At the r2SCAN+rVV10 level, perovskite Ti3AlN shows a heat of formation of -1.1 eV per atom. According to r2SCAN+rVV10, Ba2AcN2Cl (Cm) (no spin) has an atomic volume of 25 Å³ per atom. At the HSE06, on the structure from r2SCAN level, Cd2Ta2O6Se (Fd-3m, cubic) shows an ε_∞ (HSE06) of 5.12. According to DFT-r2SCAN, Na3H3Se2S (P3m1) has a density ρ of 2.61 g/cm^3, an E_compound − E_competing phases of 4 meV/atom and an E_coh of 2.77 eV per atom. According to r2SCAN, from the optical spectrum, Pd3Pt5P (Cmcm, orthorhombic) has a plasma frequency of the Drude term of 3.27 eV. At the r2SCAN+rVV10 level, LiClF2 (C2/m, monoclinic) shows a heat of formation of -1.8 eV per atom. According to r2SCAN, from the optical spectrum, CuIr2Te4 (P2/m, monoclinic) has a plasma frequency of the Drude term of 3.43 eV. At the r2SCANh level, Li2CaHfS4 (C2) shows a theoretical direct gap E_g^dir of 3.00 eV and a density ρ of 3.85 g/cm^3. According to r2SCAN, for the best-conducting or the mean polarisation, Ni3Zn2Si4 (P-3m1) (remark: above a zero of ε1 at 2.09 eV that is too damped to count) has an E_pl of the lowest plasmon mode (best-conducting or average polarization) of 18.28 eV. At the r2SCAN, with faces that a learned potential relaxed and DFT didn't level, ordered Sr0.5Ca3.5Pd (Fm-3m, cubic) shows an energy of formation of a 5 nm nanocrystal based on surface slabs optimised with an ML potential instead of DFT of -0.124 eV per atom. According to DFT-HSE06, KP8 (P1, triclinic) has a theoretical direct gap E_g^dir of 2.25 eV. At the DFT-PBEsol level, LaY (R-3m, rhombohedral) shows a density ρ of 5.86 g/cm^3 and a density of states at the Fermi level of 1.21 per eV per atom.